Calculated properties

According to r2SCAN+rVV10, RP-phase Ca3Ti2O7 (stress-free, space group Cmc21) (remark: not checked against measurements) has a fraction of O character at the top of the valence band of 0.96 and a CBM Ti fraction of 0.94. According to r2SCAN+rVV10, HCl on AlN(10-10) with every top Al capped by one OH and every top N capped by one H (coverage 1.08 per nm², reacted: split into Cl (unbound) and H (on O), 1 Cl-H bond opened) (remark: the surface is metastable, as it has a lower form) has a total Bader charge of the atoms originally in the adsorbate of -0.12 e and a vacuum level shift ΔE_vac due to adsorption of 0.71 eV. According to ωB97X-D3(BJ), gaseous GeH3(SMe) (name: (methanethiolato)germane) has a Hirshfeld atomic charge of Ge of 0.27 e, a Hirshfeld net atomic charge of each hydrogen atom bonded only to the central germanium atom of -0.05 e and a Hirshfeld charge on the methanethiolato ligand of -0.10 e. At the r2SCAN level, diffusion of the Co vacancy along the coincidence interface of Si-terminated CoSi2(111) with Ti(0001) (7:12 surface unit cells, twist angle 10.9°, in-plane strain in Ti of -2.2% and -2.2%) (remark: this method missed its lab check; an idealized interface; may depend on the cell's width; metastable, as the host can rebuild around the defect; the host has moments that may be an artifact; not relaxed in its magnetic state; the interface was relaxed in a higher electronic state) shows a segregation energy referenced to the identical defect in bulk CoSi2 (negative values favor segregation) of -0.33 eV. According to RPBE ΔSCF on r2SCAN+rVV10 geometries, a C atom (bonded to 2 H and C, and to 3 Mo of the surface) of intact adsorbed C2H4 on Mo(110)-(2×1) with 0.5 ML of O in threefold hollow sites (0.89 nm⁻² coverage) (remark: a bond of the surface opens) has a C 1s binding energy (referenced to the Fermi level, calibrated to one measured line) of 284.05 eV. At the transition-state theory on optB88-vdW//r2SCAN+rVV10 level, the reaction Cl* + B2H6 → H* + B2H5Cl on Si(100)-(2×1):Cl with one Cl per dimer atom (cell footprint 1.18 nm², gas pressure set to 10 Pa) (remark: not checked against measurements) shows a log10 of the first-order rate constant for desorption of the gaseous product in s⁻¹ at 250 °C of 12.8. At the LDA level, tetragonal P42/nmc HfO2 with Ba substituting 3.12% of the cation sites and charge-compensating vacancies on 1.56% of the O sites (ε_xx = ε_yy = +1% referred to the polar phase's (001) plane, this phase's own lowest-energy orientation, one SQS realization, Hf31BaO63) (remark: the same calculation in r2SCAN+rVV10 missed its lab check; the tetragonal cell is distorted, and is tetragonal only on average) shows an energy relative to the polar orthorhombic Pca2_1 film of 71.2 meV per formula unit. At the binary-encounter-Bethe (BEB) theory on Hartree-Fock orbitals with an ωB97M-V threshold level, gaseous GeMe3(NEtMe) (name: (ethylmethylamino)trimethylgermane) (remark: not checked against measurements) shows a total electron-impact ionization cross section at 50 eV of 21.4 Å², a total electron-impact ionization cross section at 70 eV of 22.6 Å², a total electron-impact ionization cross section at 100 eV of 21.9 Å², a total electron-impact ionization cross section at 200 eV of 17.2 Å², a total electron-impact ionization cross section at 500 eV of 9.99 Å² and a total electron-impact ionization cross section at 1000 eV of 6.02 Å².